DFT results

Sc$_{2}$Ni$_{3}$Rh$_{3}$B$_{4}$ [No. 65]; HSE06; computed band gap 0.00 eV